Calculated properties

a-InGaZnO4 (low density, 5.24 g/cc), Ga atom (bonded to 4 O; 2.79 Å from the defect) at an O vacancy (charge +2; the missing O was bonded to 1 In, 1 Ga and 1 Zn; nearest metals In at 2.2 Å, Zn at 2.7 Å, Ga at 2.8 Å, Zn at 3.0 Å and Zn at 3.2 Å) by HSE06 on r²SCAN geometries (remark: such values missed their lab check; a learned potential made the glass) → ⁷¹Ga quadrupole coupling constant (C_Q) 30.1 MHz